GGA-PBEsol gives randomly placed Mo vacancies in Mo3Al (space group Pm-3n) (3.1 per 100 lattice sites, or 4% of the Mo sites) a root-mean-square displacement of atoms from their ideal lattice positions of 0.05 Å and a largest principal strain against the perfect crystal at equal volume (in any cell, uncertain by up to 2 points) of 0.2 %. GGA-PBEsol gives randomly distributed H_N substitutional defects in cubic ZrN (zirconium nitride) (space group Fm-3m, #225) (12.0 per 100 lattice sites, or 24% of the N sites) a root-mean-square displacement of atoms from their ideal lattice positions of 0.04 Å and a largest principal strain against the perfect crystal at equal volume (in any cell, uncertain by up to 2 points) of 0.2 %. GGA-PBEsol gives randomly distributed Cu_Al substitutional defects in monoclinic CuAl (space group C2/m, #12) (6.0 per 100 lattice sites, or 12% of the Al sites) a root-mean-square displacement of atoms from their ideal lattice positions of 0.08 Å and a largest principal strain against the perfect crystal at equal volume (in any cell, uncertain by up to 2 points) of 1.3 %. GGA-PBEsol predicts that randomly distributed Si_Pt substitutional defects in tetragonal Pt<sub>2</sub>Si (diplatinum silicide) (space group I4/mmm, #139) (6.1 per 100 lattice sites, or 9% of the Pt sites) (remark: even the perfect host changes shape in PBEsol, so it may not keep this structure; many defects may have changed form on relaxing; a cell changed shape, which a film might not allow) has a root-mean-square displacement of atoms from their ideal lattice positions of 0.17 Å and a largest principal strain against the perfect crystal at equal volume (in any cell, uncertain by up to 2 points) of 4.6 %.